Computed values

According to r2SCAN, interstitial H in amorphous In-Sn-Zn-O with an In:Sn:Zn atomic ratio of 1:1:1 (charge +1, as a hydroxyl whose O is bonded to Zn at 1.93 Å, Sn at 1.99 Å, with the next O 1.54 Å from H) (remark: a learned potential made the glass; this method's wavenumbers just missed their lab check) has an O-H stretching mode frequency (harmonic) of 2945 1/cm, an O–H distance of 1.002 Å and a H Bader charge of 0.64 e.

At the r2SCAN level, H at an interstitial site in amorphous In-Nb oxide (In:Nb = 5:1 at. ratio) (charge -1, as a hydroxyl whose O is bonded to In at 2.15 Å, In at 2.28 Å, In at 2.36 Å, with the next O 1.75 Å from H) (remark: a learned potential made the glass; this method's wavenumbers just missed their lab check) shows an O-H stretching mode frequency (harmonic) of 3392 1/cm, an O–H distance of 0.981 Å and a H Bader charge of 0.62 e.

According to r2SCAN, interstitial H in amorphous In-Si-Zn-O with an In:Si:Zn atomic ratio of 3:1:2 (charge +1, as a hydroxyl whose O is bonded to Zn at 2.14 Å, In at 2.18 Å, In at 2.18 Å, with the next O 1.69 Å from H) (remark: a learned potential made the glass; this method's wavenumbers just missed their lab check) has an O-H stretching mode frequency (harmonic) of 3047 1/cm, an O–H distance of 1.001 Å and a H Bader charge of 0.62 e.

At the r2SCAN level, H at an interstitial site in amorphous In-Sn oxide (In:Sn = 5:1 at. ratio) (charge -1, as a hydroxyl whose O is bonded to Sn at 2.07 Å, In at 2.32 Å, with the next O 1.77 Å from H) (remark: a learned potential made the glass; this method's wavenumbers just missed their lab check) shows an O-H stretching mode frequency (harmonic) of 3218 1/cm, an O–H distance of 0.991 Å and a H Bader charge of 0.62 e.

At the r2SCAN level, interstitial H in amorphous In-Ga-Sn-O with an In:Ga:Sn atomic ratio of 1:1:1 (charge -1, as a hydroxyl whose O is bonded to Ga at 1.92 Å, Sn at 2.06 Å, with the next O 1.6 Å from H) (remark: a learned potential made the glass; this method's wavenumbers just missed their lab check) shows an O-H stretching mode frequency (harmonic) of 3113 1/cm, an O–H distance of 0.992 Å and a H Bader charge of 0.64 e.

At the r2SCAN level, H at an interstitial site in amorphous Sn-Zn oxide (Sn:Zn = 1:1 at. ratio) (charge -1, as a hydroxyl whose O is bonded to Zn at 2.02 Å, Sn at 2.16 Å, Zn at 2.18 Å, with the next O 1.73 Å from H) (remark: a learned potential made the glass; this method's wavenumbers just missed their lab check) shows an O-H stretching mode frequency (harmonic) of 3232 1/cm, an O–H distance of 0.988 Å and a H Bader charge of 0.62 e.

At the r2SCAN level, interstitial H in amorphous Ga-Sn-Zn-O with an Ga:Sn:Zn atomic ratio of 1:2:4 (charge -1, as a hydroxyl whose O is bonded to Ga at 1.89 Å, Zn at 2.09 Å, with the next O 1.86 Å from H) (remark: a learned potential made the glass; this method's wavenumbers just missed their lab check) shows an O-H stretching mode frequency (harmonic) of 3516 1/cm, an O–H distance of 0.975 Å and a H Bader charge of 0.59 e.

At the r2SCAN level, interstitial H in amorphous In-Sn-Zn-O with an In:Sn:Zn atomic ratio of 4:1:1 (charge -1, as a hydroxyl whose O is bonded to In at 2.24 Å, In at 2.30 Å, In at 2.37 Å, with the next O 1.74 Å from H) (remark: a learned potential made the glass; this method's wavenumbers just missed their lab check) shows an O-H stretching mode frequency (harmonic) of 3380 1/cm, an O–H distance of 0.981 Å and a H Bader charge of 0.60 e.

At the r2SCAN level, H at an interstitial site in amorphous In-Hf oxide (In:Hf = 5:1 at. ratio) (charge -1, as a hydroxyl whose O is bonded to In at 2.12 Å, In at 2.31 Å, Hf at 2.33 Å, with the next O 1.94 Å from H) (remark: a learned potential made the glass; this method's wavenumbers just missed their lab check) shows an O-H stretching mode frequency (harmonic) of 3412 1/cm, an O–H distance of 0.983 Å and a H Bader charge of 0.63 e.

At the r2SCAN level, H at an interstitial site in amorphous In-Mg oxide (In:Mg = 5:1 at. ratio) (charge +1, as a hydroxyl whose O is bonded to Mg at 2.06 Å, In at 2.16 Å, In at 2.16 Å, with the next O 1.41 Å from H) (remark: a learned potential made the glass; this method's wavenumbers just missed their lab check) shows an O-H stretching mode frequency (harmonic) of 2166 1/cm, an O–H distance of 1.044 Å and a H Bader charge of 0.62 e.

According to r2SCAN, H at an interstitial site in amorphous In-W oxide (In:W = 14:1 at. ratio) (charge +1, as a hydroxyl whose O is bonded to In at 2.23 Å, W at 2.24 Å, In at 2.30 Å, with the next O 1.53 Å from H) (remark: a learned potential made the glass; this method's wavenumbers just missed their lab check) has an O-H stretching mode frequency (harmonic) of 2889 1/cm, an O–H distance of 1.004 Å and a H Bader charge of 0.60 e.

According to r2SCAN, interstitial hydrogen in amorphous indium–gallium–tin–zinc oxide, In:Ga:Sn:Zn = 2:1:1:2 (charge +1, as a hydroxyl whose O is bonded to In at 2.20 Å, In at 2.24 Å, In at 2.28 Å, with the next O 1.48 Å from H) (remark: a learned potential made the glass; this method's wavenumbers just missed their lab check) has an O-H stretching mode frequency (harmonic) of 2576 1/cm, an O–H distance of 1.025 Å and a H Bader charge of 0.62 e.